{"compound": "α-cristobalite SiO2(101) surface with 4.9 NH2/nm²", "system": "band of the symmetric N-H stretch of NH2 bonded to Si (4 modes per cell) at the reacting site after the step N-H* + HfCl4 → N-HfCl3* + HCl, slab model with a cell area of 1.6 nm²", "method": "PBEsol", "remark": "one of several forms of this termination; the product may have lower forms", "mean bond length ⟨r⟩ of the stretching bonds [Å]": 1.026}